Simulation summary

baddeleyite-type HfO2, Nb(Hf)–V(O) pair, on the O site with 3 Hf neighbours at a mean 2.08 Å, net spin 0 μB at charge +3 and 1 μB at charge +2 by HSE06 (remark: the pair isn't bound at some charges; the host also self-traps holes; such barriers missed their lab check, and real ones can be far lower) => ΔEb for hole capture, q = +2 (classical, from potential energy curves along the configuration coordinate) 1.07 eV, Marcus-theory energy barrier to hole capture, initial charge +2 0.86 eV